DFT results

[DFT (r2SCAN)] InZr2SnTe2 (P-4m2): magnetic moment per atom = 0.0 μ_B/atom